{"formula": "melt-quenched amorphous InGaZnO4 (quench rate 270 K/ps)", "case": "O atom (bonded to 1 In and 2 Ga; 3.00 Å from the defect) at an O vacancy (charge +2; the missing O was bonded to 2 In and 1 Ga; nearest metals Ga at 1.9 Å, In at 2.4 Å, In at 2.6 Å, Ga at 3.5 Å and Ga at 3.5 Å)", "xc": "HSE06 on r²SCAN geometries", "remark": "such values missed their lab check; a learned potential made the glass", "C_Q(¹⁷O) [MHz]": 6.53}